Simulation summary

B3 aluminum arsenide, bismuth substituting for aluminum by DD-RSH-CAM → shortest Bi–As separation, defect charge +2 2.68 Å, Δr(Bi) from the lattice site, q = +2 0.11 Å, shortest Bi–As separation, defect charge +1 2.72 Å, Δr(Bi) from the lattice site, q = +1 0.03 Å, shortest Bi–As separation, defect charge 0 2.74 Å, Δr(Bi) from the lattice site, q = 0 0.19 Å
w-aluminum nitride, H<sub>i</sub>–Li<sub>Al</sub>, global-minimum configuration found for each charge state by HSE06 (remark: not checked against measurements) → relaxation volume for q = -1, E<sub>F</sub> at the VBM 5.4 Å³, relaxation volume for q = -1, E<sub>F</sub> at the CBM -1.6 Å³, change in formation energy per unit tensile biaxial strain in the (001) plane for charge state -1 with the Fermi level at the valence band maximum -203 meV/%, formation energy change per unit tensile strain under [100] uniaxial stress, q = -1, E<sub>F</sub> at the valence band maximum -72 meV/%